Within r2SCAN ΔSCF on r2SCAN+rVV10 geometries, a surface Mo atom (bonded to 2 O and 10 Mo, and to O and C of the adsorbate; 1.0 Å below the adsorbate-free surface's top heavy atom) beside intact adsorbed Mo(CO)6 on Mo(110), with half a layer of O in threefold hollows (2×1) (coverage 0.89 per nm²) (remark: its lab check passed, but had no case like this; at best metastable, as a reacted form is lower) is found to have a binding energy of the Mo 3d5/2 photoemission line (zero at the Fermi level, calibrated using one measured line) of 228.39 eV, a Mo 3d5/2 CLS relative to the substrate component of 0.49 eV, a Mo 3d5/2 XPS shift due to initial-state effects, measured from the substrate's own peak of 0.56 eV and a final-state (screening) contribution to the Mo 3d5/2 binding energy shift from the substrate line of -0.07 eV.